{"compound": "MgZnSe2", "space_group": "P6_3mc, #186", "system": "(10-10) facet, 3.5 Å thick film", "method": "HSE06 hybrid DFT", "calculated VBM–CBM gap [eV]": 3.60}
{"compound": "3R-molybdenum disulfide", "system": "two-dimensional (2D) nanosheet, layer count 3", "method": "non-SCC DFTB+LJ (tight binding)", "calculated VBM–CBM gap [eV]": 1.89}